According to r2SCAN meta-GGA, tetragonal YScV2O8 (yttrium scandium vanadium oxide) (I-4m2, #119) has a max. phonon frequency of 981 cm-1, a highest zone-center longitudinal optical phonon frequency of 976 cm-1, a DOS-weighted average phonon frequency ωav of 393 cm-1, a ΘD from the first moment of the phonon DOS of 753 K, a largest gap in the phonon spectrum of 256 cm-1 and a ZPE of 73.0 meV atom⁻¹. At the r2SCAN+U level, orthorhombic Ba2FeInO5 (barium iron indium oxide) (Imma, #74) shows a max. phonon frequency of 771 cm-1, a highest zone-center longitudinal optical phonon frequency of 768 cm-1, a DOS-weighted average phonon frequency ωav of 270 cm-1, a ΘD from the first moment of the phonon DOS of 517 K, a largest gap in the phonon spectrum of 6 cm-1 and a ZPE of 50.1 meV atom⁻¹. At the r2SCAN meta-GGA level, AlCr5Se8 (F-43m) shows a max. phonon frequency of 332 cm-1, a highest zone-center longitudinal optical phonon frequency of 330 cm-1, a DOS-weighted average phonon frequency ωav of 184 cm-1, a ΘD from the first moment of the phonon DOS of 352 K, a largest gap in the phonon spectrum of 32 cm-1 and a ZPE of 34.1 meV atom⁻¹. At the r2SCAN+U level, cubic Ca3Ge3Mo2O12 (Ia-3d, #230) shows a max. phonon frequency of 816 cm-1, a DOS-weighted average phonon frequency ωav of 376 cm-1, a ΘD from the first moment of the phonon DOS of 720 K, a largest gap in the phonon spectrum of 113 cm-1, a ZPE of 69.8 meV atom⁻¹ and a specific heat capacity at constant volume cV (T = 298 K) of 0.518 J/g·K. According to r2SCAN+rVV10, Mo2Se3S (P3m1) has a max. phonon frequency of 438 cm-1, a DOS-weighted average phonon frequency ωav of 226 cm-1, a ΘD from the first moment of the phonon DOS of 434 K, a largest gap in the phonon spectrum of 8 cm-1, a ZPE of 42.1 meV atom⁻¹ and a specific heat capacity at constant volume cV (T = 298 K) of 0.291 J/g·K. At the r2SCAN+rVV10 level, P2TeO7 (P-1) shows a max. phonon frequency of 1246 cm-1, a highest zone-center longitudinal optical phonon frequency of 1246 cm-1, a DOS-weighted average phonon frequency ωav of 500 cm-1, a ΘD from the first moment of the phonon DOS of 959 K, a largest gap in the phonon spectrum of 129 cm-1 and a ZPE of 93.0 meV atom⁻¹. According to r2SCAN meta-GGA, cubic TlBi3F10 (thallium bismuth fluoride) (Fm-3m, #225) has a max. phonon frequency of 488 cm-1, a highest zone-center longitudinal optical phonon frequency of 480 cm-1, a DOS-weighted average phonon frequency ωav of 184 cm-1, a ΘD from the first moment of the phonon DOS of 353 K, a largest gap in the phonon spectrum of 78 cm-1 and a ZPE of 34.3 meV atom⁻¹. According to r2SCAN+rVV10, triclinic C20H20MnN2O8 (P-1, #2) has a max. phonon frequency of 3507 cm-1, a highest zone-center longitudinal optical phonon frequency of 3504 cm-1, a DOS-weighted average phonon frequency ωav of 1105 cm-1, a ΘD from the first moment of the phonon DOS of 2119 K, a largest gap in the phonon spectrum of 1352 cm-1 and a ZPE of 205.5 meV atom⁻¹. According to r2SCAN meta-GGA, monoclinic Li4RuTcO6 (lithium ruthenium technetium oxide) (C2, #5) has a max. phonon frequency of 738 cm-1, a highest zone-center longitudinal optical phonon frequency of 738 cm-1, a DOS-weighted average phonon frequency ωav of 379 cm-1, a ΘD from the first moment of the phonon DOS of 727 K, a largest gap in the phonon spectrum of 0 cm-1 and a ZPE of 70.5 meV atom⁻¹. At the r2SCAN+U level, monoclinic Sr2Ti6O13 (strontium titanium oxide) (C2/m, #12) shows a max. phonon frequency of 902 cm-1, a highest zone-center longitudinal optical phonon frequency of 902 cm-1, a DOS-weighted average phonon frequency ωav of 356 cm-1, a ΘD from the first moment of the phonon DOS of 683 K, a largest gap in the phonon spectrum of 0 cm-1 and a ZPE of 66.2 meV atom⁻¹. At the r2SCAN meta-GGA level, monoclinic erbium orthotantalate (ErTaO4) (P2/c, #13) shows a max. phonon frequency of 834 cm-1, a highest zone-center longitudinal optical phonon frequency of 834 cm-1, a DOS-weighted average phonon frequency ωav of 364 cm-1, a ΘD from the first moment of the phonon DOS of 699 K, a largest gap in the phonon spectrum of 0 cm-1 and a ZPE of 67.7 meV atom⁻¹. According to r2SCAN+rVV10, triclinic C16H12N2O2 (P-1, #2) has a max. phonon frequency of 3227 cm-1, a DOS-weighted average phonon frequency ωav of 1135 cm-1, a ΘD from the first moment of the phonon DOS of 2176 K, a largest gap in the phonon spectrum of 1438 cm-1, a ZPE of 211.0 meV atom⁻¹ and a specific heat capacity at constant volume cV (T = 298 K) of 1.05 J/g·K.